hydroxylated (-111) facet of m-HfO2 bearing 2.3 terminal and 2.3 bridging OH groups plus 2.3 adsorbed H2O per nm², N atom (in C6H19HfN3; bonded to 2 C and Hf) of reacted Hf(NMe2)4 (split into C6H19HfN3 (with H from the slab, on Hf and O) and C2H7N (with H from the slab, with no bond to the surface)), coverage 0.76 per nm² | HSE06 ΔSCF on r2SCAN+rVV10 geometries (remark: not checked against measurements; other products may be lower) | ΔEB(N 1s) vs. N bonded to 2 C and 1 Hf in Hf(NMe2)4(g) -0.55 eV
the reaction NiCp(NO)* → Ni(Cp)* + NO* on Ni-terminated δ-Ni2Si(100) (axes b < a < c) precovered with 4.8 I per nm², 1.05 nm² cell | harmonic transition-state theory on RPBE//rev-vdW-DF2 (remark: no saddle was found on the path; may be too fast, as any rise to the separated fragments isn't counted) | log10 of the reactive uptake coefficient at 300 °C, excluding site blocking by the layer -12.3
gas-phase abstraction TiCpCl3 + GeH3 → TiCpCl2 + GeH3Cl | ωB97M-V//ωB97X-D3(BJ) (remark: this method missed its lab check on activation energies) | activation enthalpy at 298 K relative to the separated reactants on the doublet surface 6.2 kJ/mol
rutile GeO2 (P4_2/mnm, tetragonal), substitutional palladium on the germanium site (PdGe), net spin 0 μB at charge 0 and 1 μB at charge -1 | DD-r2SCAN (remark: such barriers missed their lab check, and real ones can be far lower) | electron capture barrier from Marcus theory (initial charge state 0) 0.07 eV | ΔEb for hole capture, q = -1 (classical, from potential energy curves along the configuration coordinate) 1.28 eV | non-radiative hole-capture barrier by Marcus theory, starting from charge state -1 1.02 eV
C (Fd-3m), interstitial Mo, in the lowest form on its migration path | DFT (PBEsol) (remark: the same calculation in r2SCAN missed its lab check) | relaxation volume ΔV_rel of the 0 charge state 22.3 Å³
clean Ir(111), ordered monolayer of the phosphonic acid C11H23O3P (R-PO(OH)2 → RPO3H* + ½ H2, R = undec-10-enyl), 3.93 molecules per nm², 1 per cell | BEEF-vdW on rev-vdW-DF2 geometries (remark: not checked against measurements) | work function of the surface without the monolayer 5.71 eV
anatase-based superlattice with TiO2 and ZrO2 layers parallel to the (001) plane, 5 and 1 cation planes in turn, stress-free, space group C2, the ideal anatase cell's axes a ≤ b | r2SCAN+rVV10 (remark: this method missed its lab check; functionals disagree on whether it's polar; the cell is polar, so this may be a frozen ferroelectric's response) | polar soft-mode frequency ωSM along a 85 cm-1 | polar soft-mode frequency ωSM along b 85 cm-1 | soft-mode frequency along the c axis 352 cm-1 | ratio of the soft-mode dielectric strength to the ionic permittivity along a 0.14 | ratio of the soft-mode dielectric strength to the ionic permittivity along b 0.14 | fractional soft-mode contribution to ε_ion along c 0.46
Ni(CH3)Cl* → NiCl* + CH3* on Ni(111) | r2SCAN+rVV10//rev-vdW-DF2 (remark: the same calculation in rev-vdW-DF2 missed its lab check) | forward barrier Ea,fwd, referenced to the adsorbed reactant 0.35 eV
bare β-Ga2O3(010), Hf atom (bonded to 4 Cl, and to 2 O of the surface) of intact adsorbed HfCl4, coverage 0.73 per nm² | HSE06 ΔSCF on r2SCAN+rVV10 geometries (remark: not checked against measurements; the surface is metastable, as it has a lower form; at best metastable, as a reacted form is lower; a bond of the surface opens; less sure for a transition metal in a compound) | hafnium 4f7/2 core-electron binding energy shift (ΔCEBE) from Hf bonded to 4 Cl in gaseous HfCl4 -1.16 eV
polar orthorhombic ZrO2 (space group 29) with cation-site Gd at 12.5% and compensating O vacancies on 3.12% of the O sublattice, clamped to the polar phase's (001) plane at +2% biaxial strain, in its own lowest orientation, one quasi-random Zr28Gd4O62 cell | HSE06 on r2SCAN+rVV10 geometries (remark: not checked against measurements; a more distorted form of the stress-free polar phase is lower) | relative energy (polar Pca2_1 film = 0) -16.8 meV per formula unit
a single V adatom on Ru(10-10) | RPBE (remark: the same calculation in r2SCAN+rVV10 missed its lab check on barriers; the slab's magnetism may be an artefact) | minimum activation energy for surface diffusion by hopping 0.272 eV | hopping diffusion barrier along the second easiest direction 0.773 eV
bare m-ZrO2(001) surface, etch step Br2(g) → Br (on 1 O) + Br (on 2 Zr), with the surface's O-Zr and Zr-O formed, and O-Zr and Zr-O parted (Br2 breaking its Br-Br bond), 1.07 nm² cell | ωB97M-V//r2SCAN+rVV10 (remark: not checked against measurements; a higher saddle may lie on the way; the saddle covers only a later part of the step; the saddle may be that of another motion; the surface is metastable, as it has a lower form) | forward activation energy, relative to the initial state (IS) 0.17 eV | transition-state energy relative to the separated reactants -1.46 eV
amorphous phase of In-Ga-Zn-O with 3:2:1 cation stoichiometry, Ga atom (neighbours O at 1.87, 1.90, 1.93, 1.97 and 1.98 Å; nearest metal In at 2.98 Å; 2.38 Å from the defect) at interstitial H (charge +1; as a hydroxyl; nearest metals Ga at 2.4 Å, In at 2.6 Å, Ga at 2.7 Å, Ga at 3.1 Å and Ga at 3.2 Å) | LAK ΔSCF on r2SCAN geometries (remark: not checked against measurements; a learned potential made the glass; includes a lasting rearrangement of the glass; without the cell's charged background, about 0.2 eV higher per unit of positive charge) | Ga 2p chemical shift in binding energy, referenced to the average of all Ga sites in the defect-free film -0.09 eV
fluorinated anatase TiO2(101) bearing F at 5.2 terminal and 5.2 bridging sites per nm², I atom (in H2ISi; bonded to Si) of reacted SiH2I2 (split into FH2ISi (with F from the slab, with no bond to the surface) and I (on Ti)), coverage 0.86 per nm² | PBEsol ΔSCF on r2SCAN+rVV10 geometries (remark: its lab check passed, but had no case like this; other products may be lower) | EB(I 3d5/2) (adsorbate-free surface E_vac = 0, calibrated to one experimental line) 626.10 eV
ZrB2 (P6/mmm, hexagonal), substitutional palladium on the zirconium site (PdZr), rich limits set by the pure elements or spontaneous vacancies, ignoring other compounds | optB86b-vdW on r2SCAN geometries (remark: not checked against measurements; may not be converged with the cell's size) | heat of solution of bulk palladium at the Zr-rich limit 5.01 eV | heat of solution of bulk palladium at the B-rich limit 1.85 eV
BN (F-43m, cubic), B knock-on, bonded to 4 N, 184-atom cell at 0 K, kicked about 3° off [-1-1-1], 68° from pointing at a bonded neighbour, on a line that passes 0.2 Å from the N atom 4.7 Å ahead | r2SCAN molecular dynamics | peak kinetic energy of any non-PKA atom (61.6 eV recoil) 26.7 eV
one Pt atom on free-standing pristine monolayer 1H-WSe2, at 4% biaxial tension, where it lands, in a periodic sheet of 81 atoms | HSE06+rVV10 on r2SCAN+rVV10 geometries | highest occupied molecular orbital (HOMO) energy with respect to the vacuum on the atom's side of the sheet -5.49 eV | E_LUMO vs. vacuum level on the side with the atom -4.11 eV
amorphous In-Ga-Zn oxide (In:Ga:Zn = 1:2:1), In atom (neighbours O at 2.06, 2.12, 2.18, 2.31 and 2.63 Å; H at 1.76 Å; nearest metal Ga at 3.12 Å; 1.76 Å from the defect) at an O vacancy with two H 2.2 and 4.7 Å away (charge +2; as one H on metal and a hydroxyl; the missing O was bonded to 2 In, 1 Ga and 1 Zn; the metals nearest to the vacant site are Zn at 2.0 Å, Ga at 2.1 Å, In at 2.5 Å, In at 2.9 Å and Ga at 3.2 Å) | r2SCAN ΔSCF (remark: not checked against measurements; a learned potential made the glass; without the cell's charged background, about 0.2 eV higher per unit of positive charge) | In 3d chemical shift in binding energy, referenced to the average of all In sites in the defect-free film 0.09 eV
ZrSi2 (Cmcm, orthorhombic), substitutional iridium on the silicon site (IrSi), the lowest of the inequivalent sites | optB86b-vdW on r2SCAN geometries (remark: not checked against measurements) | solution energy of Ir relative to bulk Ir and bulk Si -0.12 eV
second transition state in the aqueous cleavage of the Si-Si bond of Si(SiH3)2(OH)-SiH3 (a cluster model of silicon) by water (helped by NH3), 3 further explicit waters, etchant at 1 mol/L, direct path with no adduct; at this point: H transfer | B3LYP-D4/C-PCM | d(Si–Si) for the bond to the leaving group 3.995 angstrom | absolute value of the imaginary frequency 983 cm-1
additional magnesium atom in the amorphous SnO2 matrix, charge +2, mean over cells | DD-PBE0 on r2SCAN geometries (remark: not checked against measurements; a learned potential made the glass) | barrier for 10 Å migration out of its deepest site 2.75 eV
AlN, substitutional rhenium on the aluminum site (ReAl), net spin 4 μB at charge 0 and 5 μB at charge -1, in a metastable form at charge 0 | r2SCAN meta-GGA | total mass-weighted distortion ΔQ (0/-1) 3.76 amu^½ Å | ΔR_max between charge states 0 and -1 0.25 angstrom
hydroxylated bixbyite Y2O3(111) surface with a bridging OH density of 3.1 nm⁻², reaction O-H* + YCp3 → O-Y(C5H5)2* + CpH (first ligand exchange), 1.94 nm² cell | RPBE//r2SCAN+rVV10 (remark: r2SCAN+rVV10 missed its lab check on barriers; a higher saddle may lie on the way) | activation energy with respect to the adsorbed reactant 0.98 eV | transition-state energy relative to the separated reactants 1.48 eV | reverse reaction barrier relative to the adsorbed product state 0.88 eV | overall activation energy, largest rise from any state to a later one, with desorption included 1.48 eV
InGaZnO4 (amorphous, low density, 5.24 g/cm³), O atom (bonded to 2 In and 2 Zn; 3.78 Å from the defect) at an O vacancy with one H 3.7 Å away (charge -1; as H on metal; the missing O was bonded to 1 In and 2 Zn; the metals nearest to the vacant site are In at 1.7 Å, Zn at 1.8 Å, Zn at 1.9 Å, Zn at 2.5 Å and Zn at 3.2 Å) | r2SCAN meta-GGA (remark: such values missed their lab check; a learned potential made the glass; metals trap two of the electrons, and in HSE06 such forms are almost never as stable as charge +1) | NQCC C_Q for ¹⁷O 0.93 MHz | quadrupolar asymmetry parameter ηQ 0.72
α-cristobalite SiO2(101) slab with 4.9 single Si–OH groups per square nanometer of surface, reaction O-InMe(dmp)* + NH3 → O-In(NH2)(dmp)* + CH4 (co-reactant's ligand exchange; following O-H* + InMe2(dmp) → O-InMe(dmp)* + CH4; the grafted In is bonded to one O of the surface; dmp = 3-dimethylaminopropyl), 1.63 nm² cell | r2SCAN+rVV10 (remark: this method missed its lab check on barriers; a higher saddle may lie on the way) | ΔE‡ relative to the adsorbed reactants 1.27 eV | transition-state energy relative to the separated reactants 0.55 eV
gaseous SbMe2(OSiMe3), name: dimethyl(trimethylsiloxo)antimony | binary-encounter-Bethe (BEB) theory on G0W0 levels//ωB97X-D3(BJ) (remark: this method missed its lab check) | total electron ionization (EI) cross-section maximum 26.0 Å²
a-Ga-Zn-O (cation ratio Ga:Zn = 2:1), H atom (neighbours Ga at 1.56 Å (which has 3 O), Zn at 2.24 Å (3 O); nearest O at 2.64 and 2.70 Å) at an O vacancy holding one H (charge +1; as H on metal; the missing O was bonded to 2 Ga and 1 Zn; nearest metals Ga at 1.8 Å, Zn at 2.1 Å, Ga at 2.7 Å, Ga at 3.6 Å and Ga at 3.6 Å) | r2SCAN meta-GGA (remark: such values missed their lab check, which had only other elements; a learned potential made the glass) | C_Q(²H) 0.074 MHz | quadrupolar asymmetry parameter ηQ 0.15
amorphous In-Ga oxide (In:Ga = 1:2), In atom (with a share of the trapped electrons; neighbours O at 2.13, 2.24, 2.27 and 2.44 Å; nearest metal In at 2.94 Å; 1.9 Å from the defect) at an O vacancy holding one H (charge -1; as H on metal; the missing O was bonded to 2 In and 1 Ga; nearest metals In at 1.9 Å, In at 1.9 Å, Ga at 1.9 Å, In at 3.3 Å and Ga at 3.5 Å) | HSE06 on r2SCAN geometries (remark: such values missed their lab check, which had only other elements; a learned potential made the glass; metals trap two of the electrons, and in HSE06 such forms are almost never as stable as charge +1) | C_Q(¹¹⁵In) -377 MHz | quadrupolar asymmetry parameter ηQ 0.29
a-Ga-Zn-O (cation ratio Ga:Zn = 5:1), O atom (bonded to 3 Ga; 3.39 Å from the defect) at interstitial H (charge -1; as a hydroxyl; nearest metals Zn at 2.5 Å, Ga at 2.5 Å, Ga at 2.5 Å, Ga at 2.6 Å and Ga at 2.8 Å) | LAK on r2SCAN geometries (remark: such values missed their lab check; a learned potential made the glass; metals trap two of the electrons; includes a lasting rearrangement of the glass) | NQCC C_Q for ¹⁷O 5.46 MHz
HfZrO4 (Pc), La on Zr's site next to Ti on Hf's site, polar orthorhombic phase, Hf and Zr in alternate (001) planes, charge -2, spin 1/2, about C1 symmetry, nucleus: Hf with 7 O at 2.05 to 2.27 Å, 3.56 Å from the atom with the most spin | r2SCAN on HSE06 geometries (remark: hardly checked against measurements for such a metal; the isotropic part lacks core polarization) | isotropic hyperfine coupling constant of ¹⁷⁷Hf 6.19 MHz | ¹⁷⁷Hf anisotropic hyperfine parameter b (A∥ = a + 2b) 0.34 MHz
Mo(110)–monoclinic HfO2(010)–Mo(110) junction with O added at an areal density of 5.6 nm⁻², Mo atom (bonded to 1 N at 1.90 Å and 10 Mo at 2.59 to 3.36 Å; bonded to the added N; in the electrode's outer plane) at N on O's site (1.7 Å into the monoclinic HfO2(010) from the electrode's outer plane) in a stack | r2SCAN meta-GGA (remark: one small model of the interface) | Bader partial charge q of molybdenum (ground state) 0.41 e
P_Se in free-standing monolayer 2H-WSe2 under 2% biaxial tensile strain | HSE06 hybrid DFT (remark: the carrier is lower when delocalised; such values missed their lab check) | ε(+/0) − Ev -0.34 eV | donor ionization energy (+/0) 2.13 eV | charge-state transition energy E(+1/0) on the absolute vacuum scale -5.90 eV